Simulation summary

SiH3SiH2* dissociation into SiH3* and SiH2* on Ru(0001) by RPBE//rev-vdW-DF2 (remark: an adsorbate has partly split) → activation energy (E_a) relative to the adsorbed reactant state 0.32 eV
the reaction BCl3* → BCl2* + Cl* on Mo(110) by RPBE//rev-vdW-DF2 → activation energy (E_a) relative to the adsorbed reactant state 0.10 eV, apparent activation energy relative to the gas-phase reactant -0.86 eV